First-principles data

[r2SCAN+rVV10] bridged organosilica glass (SiCOH) with 25% CH₂ and 75% O bridges (simulated as Si₃₂C₁₆O₄₈H₃₂), one N2 molecule, static geometry at the minimum-energy site of one simulation cell, centre 2.8 Å from the closest atom of the guest-free glass, closest contact N···H = 2.88 Å (remark: the glass is a bond-switching model): harmonic wavenumber of the guest with the glass held still (highest mode) = 2500 cm-1, harmonic wavenumber of the guest with the glass held still (2nd highest mode) = 110 cm-1, harmonic wavenumber of the guest with the glass held still (3rd highest mode) = 70 cm-1, harmonic wavenumber of the guest with the glass held still (4th highest mode) = 60 cm-1, harmonic wavenumber of the guest with the glass held still (5th highest mode) = 50 cm-1, harmonic wavenumber of the guest with the glass held still (6th highest mode) = 30 cm-1
[r2SCAN+rVV10] H-containing amorphous SiBCN (8 at.% H, simulated as Si₂₈B₂₄N₅₄C₈H₁₀), one CO2 molecule, at the TS, bottleneck of one cell, d(center–nearest atom) = 2.43 Å in the unperturbed host, guest–host d_min = 1.92 Å for O···H (remark: the glass is a bond-switching model; for the intact gas, which may also react with the glass; the gas reacts beyond the saddle): harmonic wavenumber of the guest with the glass held still (highest mode) = 2160 cm-1, harmonic wavenumber of the guest with the glass held still (2nd highest mode) = 1260 cm-1, harmonic wavenumber of the guest with the glass held still (3rd highest mode) = 580 cm-1, harmonic wavenumber of the guest with the glass held still (4th highest mode) = 450 cm-1, harmonic wavenumber of the guest with the glass held still (5th highest mode) = 290 cm-1, harmonic wavenumber of the guest with the glass held still (6th highest mode) = 260 cm-1
[r2SCAN+rVV10] densified non-crystalline SiO₂, one N2 molecule, at the transition state in the bottleneck of one simulation cell, within a ring of 7 Si and 7 O, centered 1.85 Å from the nearest atom of the unperturbed glass, shortest contact N···O 2.38 Å (remark: the glass is a bond-switching model): harmonic wavenumber of the guest with the glass held still (highest mode) = 2480 cm-1, harmonic wavenumber of the guest with the glass held still (2nd highest mode) = 350 cm-1, harmonic wavenumber of the guest with the glass held still (3rd highest mode) = 320 cm-1, harmonic wavenumber of the guest with the glass held still (4th highest mode) = 260 cm-1, harmonic wavenumber of the guest with the glass held still (5th highest mode) = 240 cm-1
[r2SCAN+rVV10] Si₃₀C₁₀O₅₅H₃₀ supercell representing OSG (SiCOH) with 1 terminal methyl per 3 Si, one H2O molecule, at the TS, bottleneck of one cell, d(center–nearest atom) = 0.85 Å in the unperturbed host, guest–host d_min = 1.95 Å for H···O (remark: the glass is a bond-switching model; a lower path may be missing): harmonic wavenumber of the guest with the glass held still (highest mode) = 3840 cm-1, harmonic wavenumber of the guest with the glass held still (2nd highest mode) = 3720 cm-1, harmonic wavenumber of the guest with the glass held still (3rd highest mode) = 1630 cm-1, harmonic wavenumber of the guest with the glass held still (4th highest mode) = 440 cm-1, harmonic wavenumber of the guest with the glass held still (5th highest mode) = 360 cm-1, harmonic wavenumber of the guest with the glass held still (6th highest mode) = 220 cm-1
[r2SCAN+rVV10] methylated silica glass (SiCOH) with equal numbers of methyl groups and Si atoms (simulation cell Si₂₂C₂₂O₃₃H₆₆), one N2 molecule, static geometry at the minimum-energy site of one simulation cell, centre 2.29 Å from the closest atom of the guest-free glass, closest contact N···H = 2.69 Å (remark: the glass is a bond-switching model): harmonic wavenumber of the guest with the glass held still (highest mode) = 2490 cm-1, harmonic wavenumber of the guest with the glass held still (2nd highest mode) = 100 cm-1, harmonic wavenumber of the guest with the glass held still (3rd highest mode) = 80 cm-1, harmonic wavenumber of the guest with the glass held still (4th highest mode) = 70 cm-1, harmonic wavenumber of the guest with the glass held still (5th highest mode) = 50 cm-1, harmonic wavenumber of the guest with the glass held still (6th highest mode) = 40 cm-1
[r2SCAN+rVV10] borophosphosilicate glass (BPSG) with 3 B and 2 P atoms per 14 Si atoms (Si₂₈B₆P₄O₇₅ cell), one CO2 molecule, static geometry at the minimum-energy site of one simulation cell, centre 2.8 Å from the closest atom of the guest-free glass, closest contact C···O = 2.82 Å (remark: the glass is a bond-switching model): harmonic wavenumber of the guest with the glass held still (7th highest mode) = 100 cm-1, harmonic wavenumber of the guest with the glass held still (8th highest mode) = 80 cm-1, harmonic wavenumber of the guest with the glass held still (9th highest mode) = 60 cm-1
[r2SCAN+rVV10] Si₂N₂O glass, one N2 molecule, at one cell's bottleneck, in a ring of 5 Si, 4 N and 1 O atoms, centred 1.04 Å from the nearest atom of the undisturbed glass, closest contact N to O 2.19 Å, at the transition state (remark: a learned potential made the glass; for the intact gas, which may also react with the glass): harmonic wavenumber of the guest with the glass held still (highest mode) = 2360 cm-1, harmonic wavenumber of the guest with the glass held still (2nd highest mode) = 500 cm-1, harmonic wavenumber of the guest with the glass held still (3rd highest mode) = 390 cm-1, harmonic wavenumber of the guest with the glass held still (4th highest mode) = 300 cm-1, harmonic wavenumber of the guest with the glass held still (5th highest mode) = 240 cm-1
[r2SCAN+rVV10] amorphous SiO₂ containing one OH for every six silicon atoms (simulated as Si₃₆O₇₅H₆), one He atom, static geometry at the minimum-energy site of one simulation cell, centre 3.04 Å from the closest atom of the guest-free glass, closest contact He···O = 3.05 Å (remark: the glass is a bond-switching model): harmonic wavenumber of the guest with the glass held still (highest mode) = 110 cm-1
[r2SCAN+rVV10] Si₄O₅N₂ glass, one H2O molecule, at one cell's bottleneck, in a ring of 9 Si, 2 N and 7 O atoms, centred 2.12 Å from the nearest atom of the undisturbed glass, closest contact O to Si 2.03 Å, at the transition state (remark: a learned potential made the glass; for the intact gas, which may also react with the glass; a lower path may be missing; the top is approximate, as no saddle converged): harmonic wavenumber of the guest with the glass held still (7th highest mode) = 340 cm-1, harmonic wavenumber of the guest with the glass held still (8th highest mode) = 250 cm-1
[r2SCAN+rVV10] amorphous Si₄₆N₃₂C₂₆H₂₈ (SiCN:H, [H] = 21 at.%), one H2O molecule, transition state at the bottleneck of one cell, in a ring of 9 Si, 4 C and 5 N atoms, centered 1.68 Å from the nearest atom of the unperturbed glass, shortest contact H–N 1.52 Å (remark: the glass is a bond-switching model; for the intact gas, which may also react with the glass): harmonic wavenumber of the guest with the glass held still (7th highest mode) = 230 cm-1, harmonic wavenumber of the guest with the glass held still (8th highest mode) = 170 cm-1
[r2SCAN+rVV10] Si₄₄N₆₂H₂₆ supercell representing amorphous SiN:H with 20 at% H, one N2 molecule, static geometry at the minimum-energy site of one simulation cell, centre 2.9 Å from the closest atom of the guest-free glass, closest contact N···H = 2.42 Å (remark: the glass is a bond-switching model; for the intact gas, which may also react with the glass): harmonic wavenumber of the guest with the glass held still (highest mode) = 2490 cm-1, harmonic wavenumber of the guest with the glass held still (2nd highest mode) = 100 cm-1, harmonic wavenumber of the guest with the glass held still (3rd highest mode) = 90 cm-1, harmonic wavenumber of the guest with the glass held still (4th highest mode) = 80 cm-1, harmonic wavenumber of the guest with the glass held still (5th highest mode) = 40 cm-1, harmonic wavenumber of the guest with the glass held still (6th highest mode) = 40 cm-1
[r2SCAN+rVV10] hydrogenated amorphous silicon, with 10% H (modelled as H12Si108), one CH4 molecule, at one cell's lowest site, centred 2.09 Å from the nearest atom of the undisturbed glass, closest contact H to H 2.06 Å, at rest (remark: a learned potential made the glass): harmonic wavenumber of the guest with the glass held still (highest mode) = 3140 cm-1, harmonic wavenumber of the guest with the glass held still (2nd highest mode) = 3140 cm-1, harmonic wavenumber of the guest with the glass held still (3rd highest mode) = 3120 cm-1, harmonic wavenumber of the guest with the glass held still (4th highest mode) = 3000 cm-1, harmonic wavenumber of the guest with the glass held still (5th highest mode) = 1520 cm-1, harmonic wavenumber of the guest with the glass held still (6th highest mode) = 1510 cm-1
[r2SCAN+rVV10] Ta₂O₅ glass, one N2 molecule, static geometry at the minimum-energy site of one simulation cell, centre 2.55 Å from the closest atom of the guest-free glass, closest contact N···Ta = 2.50 Å (remark: a learned potential made the glass): harmonic wavenumber of the guest with the glass held still (highest mode) = 2490 cm-1, harmonic wavenumber of the guest with the glass held still (2nd highest mode) = 290 cm-1, harmonic wavenumber of the guest with the glass held still (3rd highest mode) = 270 cm-1, harmonic wavenumber of the guest with the glass held still (4th highest mode) = 240 cm-1, harmonic wavenumber of the guest with the glass held still (5th highest mode) = 180 cm-1, harmonic wavenumber of the guest with the glass held still (6th highest mode) = 140 cm-1
[r2SCAN+rVV10] amorphous Si₃₆N₂₂C₂₈H₅₄ (SiCN:H, [H] = 39 at.%), one CH4 molecule, site of lowest insertion energy in one supercell, nearest atom of the unperturbed glass 2.17 Å from its center, tightest contact H–H 2.11 Å, thermal motion neglected (remark: the glass is a bond-switching model): harmonic wavenumber of the guest with the glass held still (13th highest mode) = 140 cm-1, harmonic wavenumber of the guest with the glass held still (14th highest mode) = 110 cm-1
[r2SCAN+rVV10] AlN glass, one Ne atom, static geometry at the minimum-energy site of one simulation cell, centre 2.34 Å from the closest atom of the guest-free glass, closest contact Ne···Al = 2.41 Å (remark: a learned potential made the glass): harmonic wavenumber of the guest with the glass held still (highest mode) = 330 cm-1, harmonic wavenumber of the guest with the glass held still (2nd highest mode) = 260 cm-1, harmonic wavenumber of the guest with the glass held still (3rd highest mode) = 140 cm-1
[r2SCAN+rVV10] phosphosilicate glass with one P to eight Si (modelled as Si32P4O74), one CO molecule, at one cell's bottleneck, in a ring of 9 Si, 1 P and 10 O atoms, centred 2.13 Å from the nearest atom of the undisturbed glass, closest contact C to O 2.47 Å, at the transition state (remark: the glass is a bond-switching model): harmonic wavenumber of the guest with the glass held still (highest mode) = 2130 cm-1, harmonic wavenumber of the guest with the glass held still (2nd highest mode) = 380 cm-1, harmonic wavenumber of the guest with the glass held still (3rd highest mode) = 250 cm-1, harmonic wavenumber of the guest with the glass held still (4th highest mode) = 210 cm-1, harmonic wavenumber of the guest with the glass held still (5th highest mode) = 160 cm-1
[r2SCAN+rVV10] amorphous HfSiO4, one Ne atom, at one cell's bottleneck, in a ring of 2 Hf, 4 Si and 6 O atoms, centred 1.85 Å from the nearest atom of the undisturbed glass, closest contact Ne to O 2.29 Å, at the transition state (remark: a learned potential made the glass): harmonic wavenumber of the guest with the glass held still (highest mode) = 340 cm-1, harmonic wavenumber of the guest with the glass held still (2nd highest mode) = 160 cm-1
[r2SCAN+rVV10] Si₂₇C₁₈O₄₅H₅₄ supercell representing low-k OSG (SiCOH) with 2 terminal methyls per 3 Si, one Kr atom, at the TS, bottleneck of one cell, d(center–nearest atom) = 1.54 Å in the unperturbed host, guest–host d_min = 2.74 Å for Kr···H (remark: the glass is a bond-switching model): harmonic wavenumber of the guest with the glass held still (highest mode) = 100 cm-1, harmonic wavenumber of the guest with the glass held still (2nd highest mode) = 70 cm-1
[r2SCAN+rVV10] H-containing amorphous SiOCN (11 at.% H, simulated as Si₄₀O₄₀N₁₈C₁₀H₁₄), one H2O molecule, transition state at the bottleneck of one cell, in a ring of 7 Si, 2 N and 5 O atoms, centered 1.33 Å from the nearest atom of the unperturbed glass, shortest contact H–O 1.40 Å (remark: the glass is a bond-switching model; for the intact gas, which may also react with the glass): harmonic wavenumber of the guest with the glass held still (7th highest mode) = 610 cm-1, harmonic wavenumber of the guest with the glass held still (8th highest mode) = 440 cm-1
[r2SCAN+rVV10] Si₃N₄ glass, one Ar atom, static geometry at the minimum-energy site of one simulation cell, centre 2.28 Å from the closest atom of the guest-free glass, closest contact Ar···N = 2.54 Å (remark: a learned potential made the glass): harmonic wavenumber of the guest with the glass held still (highest mode) = 300 cm-1, harmonic wavenumber of the guest with the glass held still (2nd highest mode) = 230 cm-1, harmonic wavenumber of the guest with the glass held still (3rd highest mode) = 170 cm-1
[r2SCAN+rVV10] Nb₂O₅ glass, one Ne atom, at the transition state in the bottleneck of one simulation cell, within a ring of 7 Nb and 7 O, centered 1.89 Å from the nearest atom of the unperturbed glass, shortest contact Ne···O 2.26 Å (remark: a learned potential made the glass): harmonic wavenumber of the guest with the glass held still (highest mode) = 360 cm-1, harmonic wavenumber of the guest with the glass held still (2nd highest mode) = 260 cm-1
[r2SCAN+rVV10] a-C:H (36 at.% H, C₉₆H₅₄), one CH4 molecule, site of lowest insertion energy in one supercell, nearest atom of the unperturbed glass 2.63 Å from its center, tightest contact H–H 2.10 Å, thermal motion neglected (remark: the glass is a bond-switching model): harmonic wavenumber of the guest with the glass held still (highest mode) = 3150 cm-1, harmonic wavenumber of the guest with the glass held still (2nd highest mode) = 3140 cm-1, harmonic wavenumber of the guest with the glass held still (3rd highest mode) = 3110 cm-1, harmonic wavenumber of the guest with the glass held still (4th highest mode) = 3000 cm-1, harmonic wavenumber of the guest with the glass held still (5th highest mode) = 1540 cm-1, harmonic wavenumber of the guest with the glass held still (6th highest mode) = 1530 cm-1
[r2SCAN+rVV10] Al₂SiO₅ glass, one H2 molecule, transition state at the bottleneck of one cell, in a ring of 4 Al, 4 Si and 8 O atoms, centered 1.62 Å from the nearest atom of the unperturbed glass, shortest contact H–O 1.94 Å (remark: a learned potential made the glass): harmonic wavenumber of the guest with the glass held still (highest mode) = 4510 cm-1, harmonic wavenumber of the guest with the glass held still (2nd highest mode) = 840 cm-1, harmonic wavenumber of the guest with the glass held still (3rd highest mode) = 760 cm-1, harmonic wavenumber of the guest with the glass held still (4th highest mode) = 460 cm-1, harmonic wavenumber of the guest with the glass held still (5th highest mode) = 390 cm-1
[r2SCAN+rVV10] hydrogenated amorphous silicon carbide (SiC:H) with 42% H (modelled as Si40C44H60), one CO molecule, at one cell's bottleneck, in a ring of 12 Si and 12 C atoms, centred 1.31 Å from the nearest atom of the undisturbed glass, closest contact C to H 2.06 Å, at the transition state (remark: the glass is a bond-switching model; for the intact gas, which may also react with the glass): harmonic wavenumber of the guest with the glass held still (highest mode) = 2060 cm-1, harmonic wavenumber of the guest with the glass held still (2nd highest mode) = 320 cm-1, harmonic wavenumber of the guest with the glass held still (3rd highest mode) = 250 cm-1, harmonic wavenumber of the guest with the glass held still (4th highest mode) = 220 cm-1, harmonic wavenumber of the guest with the glass held still (5th highest mode) = 210 cm-1